Simulation summary

Zn4SeS3 in P-43m, cubic, Rh-for-Zn substitution (Rh(Zn)), an ordered alloy, with the pure elements as reservoirs
functional: rev-vdW-DF2 with HSE06 band edges
remark: not checked against measurements
formation energy with Fermi level in mid gap: 2.85 eV
most stable charge with Fermi level in mid gap: 0.00 e

gaseous SnCl3(NCO), name: trichloro(isocyanato)tin
functional: binary-encounter-Bethe (BEB) theory on Hartree-Fock orbitals with an ωB97M-V threshold
remark: this method missed its lab check
peak total electron-impact ionization cross section: 15.2 Å²

a-InGaZnO4 (cooling rate 3 K/ps), Ga atom (bonded to 4 O; to 5 O without the defect; 2.27 Å from the defect) at an O vacancy with one H 3.4 Å away (charge -1; as H on metal; the missing O was bonded to 2 Ga and 2 Zn; the metals nearest to the vacant site are Zn at 1.3 Å, Zn at 1.6 Å, Ga at 2.3 Å, In at 2.8 Å and Ga at 3.2 Å)
functional: r2SCAN meta-GGA
remark: such values missed their lab check; a learned potential made the glass; it may ionize in a larger cell; metals trap two of the electrons, and in HSE06 such forms are almost never as stable as charge +1
quadrupole coupling C_Q of ⁷¹Ga: 19.7 MHz
field-gradient asymmetry η: 0.36

bilayer of MoSiGeN4 (N-Si-N-Mo-N-Ge-N from the bottom) on MoSi2N4 in AbBcBbA BcCaCcB stacking, sites lettered from the bottom, anions in capitals, strained to a common lattice
functional: r2SCAN+rVV10
remark: not checked against measurements
interlayer spacing between the facing atomic planes: 2.990 Å
electrostatic potential step (vacuum above minus below): -438.3 mV
interlayer shear mode of rigid layers: 18.1 cm-1
interlayer breathing mode of rigid layers: 32.5 cm-1
electron transfer from the lower layer to the upper: -2.91 ×10¹² cm⁻²

the reactant complex of the gas-phase ligand exchange MoBr4 + SiCl4 → MoBr3Cl + SiBrCl3, triplet
functional: r2SCAN-D4//ωB97X-D3(BJ)
remark: not checked against measurements
enthalpy at 298 K relative to the separated reactants: -6.5 kJ/mol

HfS2 (P-3m1) with P on 5.56% of the S sites (1.7×10²¹ cm⁻³), bulk layered crystal, periodic array of neutral dopants, at the undoped r2SCAN+rVV10 lattice, no spin-orbit coupling
functional: TASK on r2SCAN+rVV10 geometries
remark: the same calculation in HSE06 missed its lab check
optical effective mass along c (undoped host with as many holes in rigid bands): 0.657 m_e
optical effective mass perpendicular to c (undoped host with as many holes in rigid bands): 1.23 m_e

O vacancy near the amorphous Y2O3/amorphous SiO2 interface, 1.7 Å into the amorphous Y2O3 from interface 1, at a site bonded to 4 Y
functional: HSE06 hybrid DFT
remark: one site in one model; a metastable level; the glass itself may hold the carrier; not converged with the cell's size; a lower structure may be missing; this method missed its lab check; includes rebonding
vertical level above valence band of amorphous Y2O3 (charge +1 to +2): 1.86 eV
relaxation energy after the vertical transition (charge +1 to +2): 2.62 eV
mass-weighted displacement ΔQ between the charge states (+2/+1): 21.4 amu^½ Å

a shorted capacitor of tetragonal (P4mm) PbZr0.5Ti0.5O3 (001) between Co-ended CoAl(001) electrodes, 16 cation planes thick, ending in (Zr,Ti)O2 below and PbO above, ordered alloy, CsCl-type CoAl strained to fit the film, abrupt single-domain model, polarized away from the top interface
functional: PBEsol on r2SCAN+rVV10 geometries
remark: the same calculation in HSE06 missed its lab check; sensitive to spin; a band edge is near the Fermi level in r2SCAN+rVV10, so carriers may spill into the film
electron barrier (interface that the polarization points away from): 1.28 eV
electron barrier (interface that the polarization points toward): 0.04 eV
hole barrier (interface that the polarization points away from): 1.14 eV
hole barrier (interface that the polarization points toward): 2.37 eV

perovskite-phase CaTiO3 with La occupying 1 of the Ca sites and Sc occupying 1 of the Ti sites in 8 formula units, one quasi-random cell, stress-free, space group P1, pseudocubic axes a ≤ b ≤ c, single domain at 0 K and fixed strain
functional: DFT-LDA
remark: the same calculation in r2SCAN+rVV10 missed its lab check; the perovskite cell's tilts and polarity may come from its cation order; functionals disagree on how polar it is; the cell is polar, so this may be a frozen ferroelectric's response; r2SCAN+rVV10 overestimates undoped CaTiO3's permittivity
permittivity between fields of ±1 MV/cm (along a): 121
polarization induced by 1 MV/cm (along a, in the stiffer sense): 10.58 μC/cm²
energy density stored at 1 MV/cm (along a, in the stiffer sense): 4.50 J/cm³
polarization induced by 1 MV/cm (along a, in the softer sense): 10.72 μC/cm²
energy density stored at 1 MV/cm (along a, in the softer sense): 4.48 J/cm³

the third intermediate in the aqueous cleavage of the Si-N bond of Si(NH2)F2-N(SiH3)2 (a cluster model of silicon nitride) by water (helped by NH3), 3 further explicit waters, etchant at 1 mol/L, associative path; at this point: adduct
functional: ωB97M-V/SMD//B3LYP-D4
Si-N Wiberg bond order (bond to the leaving group): 0.75
intrinsic atomic orbital charge on the central Si: 1.89 e
intrinsic atomic orbital charge on the leaving N: -1.32 e
Si-O Wiberg bond order (new bond): 0.77

MgZnO2 (Pmc21) with H on 3.12% of the O sites (1.3×10²¹ cm⁻³), ordered alloy, periodic array of neutral dopants, site beside 2 Mg and 2 Zn, at the undoped r2SCAN lattice, site symmetry m, no spin-orbit coupling
functional: r2SCAN meta-GGA
remark: not checked against measurements; another form is close in energy, and other methods may prefer it; the Fermi level is uncertain
Fermi level above the conduction band edge: 0.778 eV

tungsten interstitial in hydrogenated SiCN glass, 39 at.% hydrogen, charge +1, mean over cells' lowest sites
functional: r2SCAN meta-GGA
remark: the glass is a bond-switching model
Bader charge of W: 1.43 e
net spin moment: 1 μB

H interstitial near the interface of pseudomorphic In0.5Ga0.5P with GaAs(001), 5.3 Å into the In0.5Ga0.5P from interface 1, bonded to 1 P at charge +1, bonded to 1 Ga at charge -1
functional: TASK
remark: one site in one model; its depth differs with its charge; the same calculation in HSE06 missed its lab check
effective correlation energy U (charge 0): -0.91 eV

an extra Sc atom in amorphous Si2N2O, charge +1, Fermi level at mid-gap, mean over cells' lowest sites
functional: r2SCAN+rVV10 on r2SCAN geometries
remark: not checked against measurements; a learned potential made the glass; the guest binds to a flaw of the glass in some cells; the glass settled further in some cells
solution energy (against bulk Sc): -2.24 eV
solution energy (against a free Sc atom): -6.44 eV

reaction 2 ZrCp2Cl2(g) + 6 H2(g) + 2 SiH4(g) → ZrSi2(s) + ZrCl4(g) + 10 C2H4(g)
functional: rev-vdW-DF2
remark: this method missed its lab check, putting depositions too far uphill
electronic reaction energy: 2.52 eV
reaction free energy with each gas at 1 bar (200 °C): 1.53 eV
reaction free energy with each gas at 1 bar (300 °C): 1.10 eV
reaction free energy with each gas at 1 bar (400 °C): 0.69 eV

clean InN (10-10), reaction C3H8(g) → CH(CH3)2* + H* (dissociative adsorption; CH(CH3)2 goes to the In atom and H to the N atom) at two top atoms that face each other across a trough (bare In and bare N), 1.61 nm² cell
functional: rev-vdW-DF2//r2SCAN+rVV10
remark: not checked against measurements
adsorption energy before reaction (negative if bound): -0.36 eV
reaction energy (from the separated reactants to the product): -1.07 eV

the aqueous cleavage of the Si-O bond of Si(OH)2-O in the ring Si(OH)2O(SiH2O)4 (a cluster model of SiO2) by HF with H3PO4, 3 further explicit waters, etchant at 1 mol/L, its parts already together, associative path
functional: ωB97M-V/SMD//B3LYP-D4
remark: this method missed its lab check
electronic energy of the product complex relative to the separated reactants: -64.3 kJ/mol

the gas-phase dissociative ionization e⁻ + GeMe2(iPr) → GeMe2⁺ + iPr + 2 e⁻
functional: CCSD(T)//ωB97X-D3(BJ)
remark: not checked against measurements
thermochemical threshold energy at 0 K: 9.79 eV

diamond cubic Si in Fd-3m, Al on Si's site next to Te on Si's site, charge 0, spin 1/2, about C3v symmetry, nucleus: Te with 3 Si at 2.62 Å and 1 Al at 2.69 Å, part of the defect, 2.62 Å from the atom with the most spin
functional: r2SCAN on HSE06 geometries
remark: the cell is far too small for this state; the isotropic part lacks core polarization; in a test radical the isotropic part was over 25% off the all-electron value
isotropic ¹²⁵Te hyperfine coupling a: -2272 MHz
axial ¹²⁵Te hyperfine coupling b (A∥ = a + 2b): -36.3 MHz

a-HfO2 with OH at 6.7 per nm², then chlorine-substituted (Cl for OH, 1.7 per nm²), recoil ejection of Cl from the surface, kick along the outward normal to the Cl atom, which has 2 Cl-Hf bonds to the surface and lies 2.32 Å below the highest atom, 1.19 nm² cell at 0 K, one trajectory after a recoil of 6.859 eV
functional: r2SCAN molecular dynamics
remark: a learned potential made the glass
greatest force pulling the Cl back: 1.56 eV/Å
rise of the Cl at the greatest force: 0.96 Å
angle of its flight from the normal (as the Cl comes clear): 9 degrees
kinetic energy of its lateral motion (as the Cl comes clear): 0.07 eV
kinetic energy of the slab (as the Cl comes clear): 0.26 eV
largest displacement in the slab (as the Cl comes clear): 1.20 Å

amorphous In-Ga-Zn oxide (In:Ga:Zn = 3:2:1), O atom (bonded to 4 In; 3.80 Å from the defect) at an O vacancy holding one H (charge -1; as H on metal; the missing O was bonded to 4 In; nearest metals In at 1.9 Å, In at 2.1 Å, In at 2.4 Å, In at 2.9 Å and Ga at 3.5 Å)
functional: LAK on r2SCAN geometries
remark: such values missed their lab check; a learned potential made the glass; it may ionize in a larger cell; metals trap two of the electrons, and in HSE06 such forms are almost never as stable as charge +1
quadrupole coupling C_Q of ¹⁷O: 2.88 MHz

first transition state in the aqueous cleavage of the Ge-O bond of Ge(OH)3-OSiH3 (a cluster model of SiGe's oxide) by HF, 2 further explicit waters, etchant at 1 mol/L, associative path; at this point: Ge-F forms and H transfer
functional: ωB97M-V/SMD//B3LYP-D4
Ge-O Wiberg bond order (bond to the leaving group): 0.69
intrinsic atomic orbital charge on the central Ge: 1.77 e
intrinsic atomic orbital charge on the leaving O: -0.99 e
Ge-F Wiberg bond order (forming bond): 0.15

h-BN in P63/mmc, hexagonal, C-for-B substitution (C(B)), net spin 1 μB at charge 0 and 0 μB at charge -1
functional: r2SCAN meta-GGA
remark: such barriers missed their lab check, and real ones can be far lower
classical capture barrier from the configuration-coordinate curves (electron capture at charge 0): 0.16 eV
Marcus capture barrier (electron capture at charge 0): 0.17 eV

4H-SiC in P63mc, hexagonal, Al-for-C substitution (Al(C)), 4H polytype, hexagonal (h) C site, charge +3, 2 unpaired electrons, Al relaxed off the site, like an interstitial beside a vacancy, no free-carrier scattering, 1e20 defects/cm³, averaged over directions
functional: r2SCAN + T-matrix and Boltzmann transport
remark: this method missed its lab check on dopants that give free carriers; the defect's scattering is probably a little low; leaves out scattering by the defect's spin or reorientation
lattice thermal conductivity at 300 K (with only the defect's force-constant change): 158 W/(m K)

homogeneous gas-phase protolytic reaction between TiH2Cl2 and H2 producing TiH3Cl and HCl
functional: collision-limit rate theory on PW6B95-D3(BJ)//ωB97X-D3(BJ)
remark: the same calculation in ωB97M-V missed its lab check on rates; no saddle was found, and the real rate may be far lower
log10 of an upper bound on the rate constant in cm³ molecule⁻¹ s⁻¹ (100 °C, high-pressure limit): -36.3
log10 of an upper bound on the rate constant in cm³ molecule⁻¹ s⁻¹ (200 °C, high-pressure limit): -30.3
log10 of an upper bound on the rate constant in cm³ molecule⁻¹ s⁻¹ (300 °C, high-pressure limit): -26.5
log10 of an upper bound on the rate constant in cm³ molecule⁻¹ s⁻¹ (400 °C, high-pressure limit): -23.8

non-crystalline In-Ga oxide of metal composition In:Ga = 3:1, In atom (bonded to 6 O; 3.12 Å from the defect) at interstitial H (charge +1; as a hydroxyl; nearest metals Ga at 2.4 Å, In at 2.6 Å, In at 2.7 Å, In at 2.8 Å and In at 3.1 Å)
functional: HSE06 on r2SCAN geometries
remark: such values missed their lab check, which had only other elements; a learned potential made the glass
quadrupole coupling C_Q of ¹¹⁵In: -218 MHz

the transition state for diffusion of F into the Rh(111) surface, the most weakly bound atom of an adsorbed layer of 5.3 F atoms/nm² (3 per cell), with the others left on the surface, between its most stable site on the surface and that 2.15 to 4.3 Å deep
functional: rev-vdW-DF2
height of F above the clean surface's top atoms: -1.23 Å
distance from F to the nearest Rh: 2.00 Å
distance from F to the nearest other F of the layer: 3.64 Å
Bader charge of F: -0.64 e

non-crystalline Ga-Zn oxide of metal composition Ga:Zn = 1:5, Zn atom (bonded to 4 O; 2.67 Å from the defect) at interstitial H (charge +1; as a hydroxyl; nearest metals Zn at 2.6 Å, Zn at 2.6 Å, Zn at 2.7 Å, Zn at 3.1 Å and Ga at 3.4 Å)
functional: r2SCAN meta-GGA
remark: not checked against measurements; a learned potential made the glass; includes a lasting rearrangement of the glass; without the cell's charged background, about 0.2 eV higher per unit of positive charge; with the core hole its sign may differ
initial-state Zn 1s binding-energy shift (relative to its element's mean in the defect-free film): 0.46 eV
initial-state Zn 1s binding-energy shift (relative to the same atom without the defect): 0.33 eV

TiN(111) with a complete NH monolayer at the would-be N positions, O atom (in CO2; bonded to C, and to 3 Ti of the surface) of reacted CO2 (turned into CHNO2 (with NH from the slab, on Ti)), coverage 1.08 per nm²
functional: r2SCAN ΔSCF on r2SCAN+rVV10 geometries
remark: not checked against measurements; an idealized termination; other products may be lower
core-level O 1s binding-energy shift (relative to O bonded to C in gaseous CO2, after adding the adsorbate-free surface's work function): -7.36 eV
initial-state part of the O 1s shift (relative to O bonded to C in gaseous CO2, after adding the adsorbate-free surface's work function): -3.01 eV
final-state (screening) part of the O 1s shift (relative to O bonded to C in gaseous CO2, after adding the adsorbate-free surface's work function): -4.35 eV

non-crystalline In-Zn oxide of metal composition In:Zn = 1:1, O atom (bonded to 2 In and 2 Zn; 3.81 Å from the defect) at an O vacancy holding one H (charge +1; as H on metal; the missing O was bonded to 3 In; nearest metals In at 1.9 Å, In at 2.3 Å, In at 2.6 Å, Zn at 3.3 Å and Zn at 3.3 Å)
functional: HSE06 on r2SCAN geometries
remark: such values missed their lab check; a learned potential made the glass; includes a lasting rearrangement of the glass
quadrupole coupling C_Q of ¹⁷O: -1.38 MHz

CH3CNCH3* → CH3CNCH2* + H* on Al/Cu-terminated θ-CuAl2(101)
functional: optB88-vdW//rev-vdW-DF2
remark: the same calculation in rev-vdW-DF2 missed its lab check
activation barrier from the adsorbed reactant: 1.06 eV

pristine CoSi2(111) terminated by a complete Si–Co–Si triple layer, I atom (bonded to Si, and to Si and Co of the surface; one of 2 alike) of intact adsorbed SiI4, coverage 0.91 per nm²
functional: RPBE ΔSCF on r2SCAN+rVV10 geometries
remark: its lab check passed, but had no case like this; at best metastable, as a reacted form is lower
core-level I 3d5/2 binding energy (from the Fermi level, calibrated to one measured line): 619.80 eV